Crystal & Space group & Case & Method & Remark & Result \\
\hline
monoclinic In$_3$Ga$_4$P$_6$As & Cm, No. 8 & neutral indium vacancy (site 3 of 3), 28-atom cell, chemical potentials of the pure elements & N12 & doubtful: it includes the strain energy of another functional's geometry & formation energy 4.38 eV \\
Pd3Ni & I4/mmm & (100) surface, 5.7 Å film & vdW-DF-cx & - & net magnetization 0.44 μB per atom \\
monoclinic ordered Sb$_2$S$_{1.5}$Se$_{0.5}$Te & Cm, No. 8 & bismuth-on-antimony substitution (next to 6 Te), 1 in every 12 substituted & PET-MAD-S 1.6 (machine-learned potential) & doubtful: it includes the strain energy of another functional's geometry & ΔE$_{sub}$ -0.26 eV \\
Sc4PtNi2Au & R-3m & (11-20) surface, 4.6 Å film & DFT (PBEsol) & doubtful & D(E) averaged from about 0.2 eV below to about 0.2 eV above E$_F$ 0.966 states/eV per atom \\
orthorhombic Ni$_3$Ag$_5$ & Cmmm, No. 65 & - & EAM (force field) & - & arithmetic mean of the Voigt and Reuss shear moduli 38.69 GPa; E$_{VRH}$ 104.9 GPa; ω$_{max}$(Γ) of the simulation cell 206.7 cm⁻¹; Hill-averaged Poisson ratio 0.355; longitudinal wave speed c$_L$ in a polycrystal 4.204 km/s; v$_t$ (polycrystal) 1.992 km/s \\
orthorhombic ordered Cd$_{0.2}$Hg$_{0.8}$Se$_{0.6}$Te$_{0.4}$ & Imm2, No. 44 & (100) facet, 6.7 Å thick & HSEsol & - & computed energy gap 1.18 eV \\
Ag2Cu3Al8 & Cmmm & Pt substituting for Ag, 1 in 4 & DFT (r2SCAN) & - & D(E) averaged from about 0.4 eV below to about 0.4 eV above E$_F$ 0.243 states/eV per atom \\
B2 TiRu & - & gold-on-ruthenium substitution, 1 in every 16 substituted & DFT (PBEsol) & - & D(E) averaged from about 0.4 eV below to about 0.4 eV above E$_F$ 0.443 states/eV per atom \\
monoclinic PtPdSe$_4$ & C2/m, No. 12 & free-standing 2D crystal, 1-layer slab & r2SCAN+D3(BJ) & - & avg. NN distance r$_{NN}$ 2.503 Å; vertical height h between the lowest and highest atoms 2.662 Å; a 3.678 Å; b 6.367 Å \\
tetragonal Ta$_2$VFe & P4/mmm, No. 123 & (110) facet, 8.7 Å thick & hybrid DFT (HSE06) & - & computed energy gap 0.00 eV \\
ullmannite-type IrSbS & - & (001) facet, 15.1 Å thick & DFT (r2SCAN) & - & surface energy per unit area 1.25 J/m2 \\
KNCO & R3m & (11-20) surface, 10.4 Å film & hybrid DFT (HSE06) & - & computed minimum direct energy gap 5.518 eV \\